MnNiSn [P63/mmc], (10-10) surface, 11.2 Å film by DFT-LDA -> average DOS within approximately ±0.2 eV of the Fermi level 0.751 states/eV per atom, spin polarization P close to the Fermi level -34.18 %, largest atomic spin magnetic moment 3.962 Bohr magnetons
ordered Cs₁.₅Rb₀.₅HgSn [Pm], K replacing Rb, 1 out of 4 by HSEsol -> theoretical largest gap near E_F 0.701 eV, theoretical highest occupied to lowest unoccupied eigenvalue gap 0.701 eV
MgSc₃Ir₂ (1 1 0) surface [P4/mmm], 6.6 Å film by HSE (remark: doubtful) -> average DOS within approximately ±0.2 eV of the Fermi level 0.748 states/eV per atom
La₂YNi₂B₂N₃ [I4/mmm] by r²SCAN -> average DOS within approximately ±0.2 eV of the Fermi level 0.447 states/eV per atom
BaCaSn [Pnma], (001) surface, 9.6 Å film by HSE03 -> theoretical direct band gap 0.515 eV
Ca₂AgIn, (100)-oriented film, about 10 Å thick ({110} on the underlying cubic axes), with Sr for the outermost Ca by r²SCAN (remark: doubtful) -> average DOS within approximately ±0.2 eV of the Fermi level 0.654 states/eV per atom
GeSeTe [Pmm2], two-dimensional structure, 1 layer by HSE06+D3(BJ) (remark: doubtful: it includes the strain energy of another functional's geometry) -> formation energy per atom 0.1 eV per atom
In5GaP6 [P2] by HSE -> theoretical largest gap near E_F 1.529 eV, theoretical highest occupied to lowest unoccupied eigenvalue gap 1.529 eV
MgYCu [Pbcm] by r²SCAN+SOC -> average DOS within approximately ±0.4 eV of the Fermi level 0.638 states/eV per atom
CaCu3Ir4O12 [Im-3], Ag substituting for Cu, 1 in 6 by r²SCAN+rVV10 -> average DOS within approximately ±0.4 eV of the Fermi level 0.631 states/eV per atom
Sc₂SnN (112̄0) surface [P6₃/mmc], 4.9 Å film by r²SCAN+SOC -> average DOS within approximately ±0.2 eV of the Fermi level 0.962 states/eV per atom
Ba₂AuSi (112̄0) surface [R3m], 4.4 Å film by HSE -> theoretical VBM–CBM gap 0.0 eV
Hf6NiSe2 [P31m], neutral Hf vacancy (11-fold site), 27-atom cell by r²SCAN -> average DOS within approximately ±0.4 eV of the Fermi level 0.604 states/eV per atom
Sc₅As₂Se₂ [Cmce], vanadium atom occupying a Sc lattice site (next to 4 As and 2 Se), 1 in 20 by r²SCAN+SOC -> average DOS within approximately ±0.4 eV of the Fermi level 0.710 states/eV per atom
Sr2PtIn6 [P-3m1] by HISS+SOC -> theoretical VBM–CBM gap 0.0 eV
Sc₂MoO₆ (0 0 1) surface [P4₂/mnm], 4.6 Å film by HSE -> theoretical direct band gap 3.404 eV